{"compound": "Er3Si5 on Si(001), with segregated Ga", "method": "r2SCAN", "interface energy [J/m²]": 0.83}
{"compound": "silicon(111) with a lanthanum overlayer", "method": "r2SCAN", "interface energy [J/m²]": -2.55}
{"compound": "silicon(111) with a Lu₅Si₃ overlayer, with segregated Au", "method": "r2SCAN", "interface energy [J/m²]": 0.38}
{"compound": "4H-SiC(0001) with a LaRh₃ overlayer", "method": "r2SCAN", "interface energy [J/m²]": 0.42}